formula; symmetry; method; average volume per atom [Å³ per atom]
Nb2Ir2SnGe; Pm; r2SCAN meta-GGA; 18.9